First-principles data

Compound  System  Method  Remark  Formation energy at charge 0 [eV]
one added water molecule (whole or as two hydroxyls) in amorphous In-Ga-Zn oxide (In:Ga:Zn = 1:4:1)  at a site beside a void where it rests at charge 0 as a whole molecule, with O bonded to In at 2.24 Å, Fermi level at the conduction band minimum, against water vapour  HSE06 hybrid DFT  a learned potential made the glass; not checked against measurements, and a related check on crystals missed; without dispersion; one site in one model  -0.25